{"compound": "Ca2IrB", "space_group": "#160", "method": "SevenNet-l3i5 (machine-learned potential)", "formation enthalpy [eV per atom]": -0.44}
{"compound": "CsBiS2", "space_group": "R3m", "method": "PBEsol+D3(BJ)", "mean atomic volume [Å³ per atom]": 28.5}
{"compound": "Sc3Ru2Au", "space_group": "P4/mmm", "method": "r2SCAN+rVV10", "mean atomic volume [Å³ per atom]": 17.0}
{"compound": "indium monotelluride", "space_group": "#225", "system": "-2.4% biaxial strain in the (111) plane", "method": "MACE-MPA-0 (machine-learned potential)", "strain energy per atom [meV/atom]": 5.618, "average in-plane stress (tensile positive) [GPa]": -1.236}
{"compound": "TiPdAl", "space_group": "#194", "system": "+2% biaxial strain in the (0001) plane", "method": "PET-OMAD-S (machine-learned potential)", "strain energy per atom [meV/atom]": 11.04, "average in-plane stress (tensile positive) [GPa]": 5.715}
{"compound": "SrO3", "space_group": "#41", "system": "at 15 GPa", "method": "optPBE-vdW", "mean atomic volume [Å³ per atom]": 12.4}
{"compound": "WNi4Al3", "space_group": "#139", "method": "HSE06 hybrid DFT", "mean atomic volume [Å³ per atom]": 12.3}
{"compound": "NaRhSe2", "space_group": "R-3m", "method": "TM", "mean atomic volume [Å³ per atom]": 20.0}
{"compound": "BeZn5S4Te2", "space_group": "#8", "method": "OFR2", "calculated band gap [eV]": 1.11}
{"compound": "PtNiCuAl3", "space_group": "#156", "system": "+2.4% uniaxial strain along [1-100], other dimensions held", "method": "EAM (force field)", "strain energy per atom [meV/atom]": 2.741, "uniaxial stress (tension positive) [GPa]": 2.385}
{"compound": "Zn4S3Se", "space_group": "P-4m2", "system": "at 8 GPa", "method": "Stillinger-Weber (force field)", "mean atomic volume [Å³ per atom]": 19.2}
{"compound": "K2BrCl", "space_group": "#65", "method": "GGA-PBEsol", "ρ_calc [g/cm³]": 1.702, "mean distance to the closest neighbouring atom [Å]": 3.046, "unit-cell parameter a [Å]": 11.82, "unit-cell parameter b [Å]": 12.32, "unit cell dimension c [Å]": 5.186, "⟨dNN⟩ (K site, 4-fold coordination) [Å]": 3.088}
{"compound": "GaB2P3", "space_group": "#156", "method": "HISS", "CBM effective mass [m_e]": 0.31}
{"compound": "CoAgSn2", "space_group": "#164", "method": "GGA-PBEsol", "room-temperature resistivity [μΩ cm]": 13.6}
{"compound": "C6Br4O6Ru2", "space_group": "#12", "method": "r2SCAN+D3(BJ)", "remark": "without LO-TO splitting", "highest phonon wavenumber at q = 0 (without LO–TO splitting) [cm⁻¹]": 2176}
{"compound": "PbS2", "space_group": "Fd-3m", "method": "HSE06 hybrid DFT", "mean atomic volume [Å³ per atom]": 26.2}
{"compound": "Ni4AuIn3", "space_group": "#123", "method": "PBEsol+DMFT", "long-time d-shell moment in the paramagnet (maximum over sites) [μB]": 0.058, "maximum short-time (τ = 0) d-shell moment [μB]": 0.946, "quasiparticle mass enhancement": 1.342}
{"compound": "Ta2W2Nb", "space_group": "#107", "method": "HISS+SOC", "calculated band gap [eV]": 0.00}
{"compound": "ZrVNb2N4", "space_group": "Pmm2", "method": "GGA-PBEsol", "density of states within about 0.2 eV of the Fermi energy [states/eV per atom]": 0.448, "GH [GPa]": 178.3, "isotropic Young's modulus in the Voigt–Reuss–Hill (VRH) scheme [GPa]": 449.2, "Poisson's ratio (Hill)": 0.260, "vL (polycrystal) [km/s]": 8.421, "transverse acoustic velocity vT in polycrystalline form [km/s]": 4.797}
{"compound": "AlB2-type HfB2", "space_group": "P6/mmm", "method": "RPA@r2SCAN", "formation enthalpy [eV per atom]": -1.03, "measured": "formation enthalpy = -80 kcal/mol, or -1.16 eV/atom (298 K)"}
{"compound": "antiperovskite Mg3NBi", "method": "PET-OMAD-S (machine-learned potential)", "K0 [GPa]": 76}
{"compound": "Hg2Mg2STe2Se", "space_group": "#38", "system": "on the lattice of Cd2Mg2STe2Se", "method": "GGA-PBEsol", "calculated minimum direct band gap [eV]": 0.399}
{"compound": "Pt2CuAl", "space_group": "P4/mmm", "method": "optB86b-vdW", "formation enthalpy [eV per atom]": -0.70}
{"compound": "barium digermanide", "space_group": "#164", "system": "on the lattice of BaSi2", "method": "HSE06 hybrid DFT", "remark": "without LO-TO splitting", "highest phonon wavenumber at q = 0 (without LO–TO splitting) [cm⁻¹]": 259}
{"compound": "Y3TiO", "space_group": "#221", "method": "SevenNet-l3i5 (machine-learned potential)", "GH [GPa]": 30.26, "isotropic Young's modulus in the Voigt–Reuss–Hill (VRH) scheme [GPa]": 82.52, "C11 [GPa]": 144.2, "C12 [GPa]": 79.12, "C44 [GPa]": 28.83, "Poisson's ratio (Hill)": 0.364}
{"compound": "PbSiC", "space_group": "#44", "method": "vdW-DF-cx", "calculated band gap [eV]": 0.00}
{"compound": "ScAlGa", "space_group": "#63", "method": "rSCAN", "mean atomic volume [Å³ per atom]": 18.1}
{"compound": "BaMg3SnN4", "space_group": "#8", "method": "r2SCAN meta-GGA", "CBM effective mass [m_e]": 0.25}
{"compound": "chalcopyrite lithium thioindate", "space_group": "#122", "method": "HSE06 hybrid DFT", "calculated band gap [eV]": 3.30, "measured": "LiInS2 (Pna21): band gap = 3.59 eV (298 K)"}
{"compound": "Ag10PtAu", "space_group": "#69", "system": "+1.5% biaxial strain in the (100) plane", "method": "HSE06 hybrid DFT", "density of states within about 0.4 eV of the Fermi energy [states/eV per atom]": 0.238, "strain energy per atom [meV/atom]": 3.936, "average in-plane stress (tensile positive) [GPa]": 2.386}
{"compound": "VAu4", "space_group": "#139", "system": "+1.5% biaxial strain in the (001) plane", "method": "HSE06 hybrid DFT", "calculated band gap [eV]": 0.00}
{"compound": "AlB2-type chromium diboride", "space_group": "#191", "system": "+1.5% biaxial strain in the (11-20) plane", "method": "r2SCAN meta-GGA", "magnetic moment [μB per atom]": 0.69}